Crystal; System; Theory; Remark; Core-electron binding energy shift ΔCEBE of In 3d from the In mean in the defect-free film [eV]
non-crystalline In-Zn oxide of metal composition In:Zn = 1:1; "In atom (with a share of the trapped electrons; neighbours O at 2.12, 2.13, 2.14 and 2.24 Å; nearest metal Zn at 2.66 Å; 3.12 Å from the defect) at interstitial H (charge -1; as a hydroxyl; nearest metals In at 2.5 Å, In at 2.7 Å, In at 2.8 Å, In at 2.8 Å and In at 3.1 Å)"; LAK ΔSCF on r²SCAN geometries; "not checked against measurements; a learned potential made the glass; it may ionize in a larger cell; metals trap two of the electrons, and in HSE06 such forms are almost never as stable as charge +1; without the cell's charged background, about 0.2 eV higher per unit of positive charge"; -0.82
In₂O₃ (amorphous); "In atom (with a share of the trapped electrons; neighbours O at 2.16, 2.18, 2.21, 2.32 and 2.43 Å; nearest metal In at 2.83 Å; 2.75 Å from the defect) at interstitial H (charge -1; as a hydroxyl; nearest metals In at 2.5 Å, In at 2.6 Å, In at 2.8 Å, In at 2.8 Å and In at 3.0 Å)"; HSE06 ΔSCF on r²SCAN geometries; "not checked against measurements; a learned potential made the glass; it may ionize in a larger cell; metals trap two of the electrons, and in HSE06 such forms are almost never as stable as charge +1; includes a lasting rearrangement of the glass; without the cell's charged background, about 0.2 eV higher per unit of positive charge"; -0.13